Computed values

compound & space group & system & method & remark & result \\
\hline
InGeCrF$_{6}$ & P3 & +1.5% [11-20] uniaxial strain & HSE & - & highest spin moment of any atom 2.577 Bohr magnetons \\
BiIn$_{4}$ & P-3m1 & -0.8% [1-100] uniaxial strain & HSE & - & V/N 27.9 Å³/atom \\
Al$_{2}$GaAs$_{3}$ & P3m1 & (11-20) biaxial strain, ε$_{∥}$ = +2.4%, ε$_{⊥}$ = 0 & HSE & - & calculated min. direct gap 1.565 eV \\
V$_{2}$AuCuO$_{6}$ & R3 & - & r2SCAN+rVV10 & doubtful: it relaxed to a cell whose proportions differ from the given one's by over 8% & calculated energy gap 0.76 eV \\
V$_{2}$Nb$_{2}$TiN$_{5}$ & P3m1 & - & GGA-PBEsol & without LO-TO splitting & highest optical phonon frequency at Γ 656 cm⁻¹ \\
calcium disulfide & I4/mcm & - & rMS-RPBEl & - & directionally averaged hole effective mass (harmonic mean) 0.505 mₑ \\
Ti$_{3}$Zr$_{3}$Ge$_{2}$P & P-62m & - & MACE-MPA-0 (machine-learned potential) & - & compression modulus 145 GPa \\
RhIrBaO$_{6}$ & P312 & - & SevenNet-0 (machine-learned potential) & - & compression modulus 83 GPa \\